Within r²SCAN, a neutral Hf vacancy in HfTi6Sn4 (space group R-3m) (44-atom cell) is found to have a density of states within about 0.4 eV of the Fermi level of 1.020 states/eV per atom. PdSn5 (space group Fmmm) was studied in HSE06, where its density of states within about 0.4 eV of the Fermi level equals 0.390 states/eV per atom.